Computed values

Ge substituting for Al (5-fold site) in LaCoAl6 in P4/mmm (1 in 24) was studied in PBEsol, where its substitution energy equals -0.78 eV.

Within PBE0, Si$_{\mathrm{O}}$ (3-fold site) in strontium tin oxide in Imma (1 in 18) (remark: doubtful) is found to have a theoretical widest gap near the Fermi level of 1.581 eV. Experimentally, undoped SrSnO3 (Pnma) has a band gap of 3.93 eV.

Within r²SCAN+rVV10, SnGeIn$_{4}$Te$_{8}$ in P2/m is found to have an energy of formation of -0.31 eV/atom.

Within TM, La$_{2}$Pd$_{4}$P$_{3}$ (lanthanum palladium phosphide) in C2 is found to have a density of states within about 0.4 eV of the Fermi level of 0.266 states/eV per atom.

Sr$_{2}$TaNO$_{3}$ in Cmcm was studied in PBE0-1/3, where its theoretical band gap equals 3.28 eV.

A (111) film of Fr$_{2}$PtI$_{6}$ (francium platinum iodide) (about 13 Å thick (on the ordered crystal's own axes), with Rb for the outermost Fr) was studied in HSE06, where its electron affinity equals 4.60 eV.

Within PBEsol, Ba$_{3}$Ni$_{2}$O$_{6}$ (barium nickel oxide) in I4/mmm is found to have a volume of 14.4 Å³/atom.

The (101) face of Fe-Rh-Al compound FeRh$_{2}$Al$_{3}$ in P4/mmm (8.3 Å film) was studied in PBEsol, where its density of states within about 0.2 eV of the Fermi level equals 0.559 states/eV per atom, its spin polarisation near the Fermi level equals -44.98 % and its largest spin moment on one atom equals 1.656 μB.

Within HSE06, the (100) face of Pd-Ni compound Pd$_{3}$Ni in I4/mmm (5.7 Å film) (remark: doubtful: the cells may be in different spin or electronic states, so their differences needn't come from the stated change) is found to have a net moment of 0.53 μB/atom.

Within r²SCAN, As substituting for P in InB4N4P in R3m (25% As) is found to have a lattice constant a of 2.886 Å, a lattice constant c of 36.91 Å, a mean distance from the doped site to its 4 nearest neighbours of 1.949 Å and a change in volume per atom of 1.034 %.

Within PBEsol, Al$_{\mathrm{Co}}$[0] (next to 4 Al, 4 Co and 4 Ni) in Rh-Co-Ni-Al compound RhCo$_{6}$Ni$_{2}$Al$_{3}$ in Fmmm (36-atom cell, from the pure elements) (remark: doubtful: it relaxed to a cell whose proportions differ from the given one's by over 8%) is found to have a defect formation energy of -0.68 eV.

The (110) face of Mg$_{2}$CdN$_{2}$ (magnesium cadmium nitride) in I4/mmm (6.6 Å film) was studied in HSE06, where its theoretical smallest direct gap equals 1.569 eV.

Within HSE06, the (11$\bar{2}$0) face of Mg$_{2}$SeTe in R$\bar{3}$m (12.1 Å film) is found to have a mean distance to the nearest neighbour of 2.657 Å, a distance between the film's outermost nuclei of 10.91 Å and a shortest distance between two atoms of 2.575 Å.

CsRbLi$_{2}$Cd$_{2}$Te$_{4}$ in C222 was studied in PBEsol+D3, where its transverse speed of sound in a polycrystal equals 1.606 km/s and its elastic Debye temperature equals 168.8 K.

Within LDA, Sn3SiO8 in Immm is found to have a hole mass (harmonic mean over directions) of 1.370 m_e.

Within PBEsol, Mn substituting for Ti (site 2 of 2) in HfTi4NbN6 in P4/mmm (1 in 16) is found to have a density of states within about 0.4 eV of the Fermi level of 0.426 states/eV per atom, a spin polarisation near the Fermi level of 2.90 %, a net spin moment of the cell of 3.711 μB and a largest spin moment on one atom of 3.354 μB.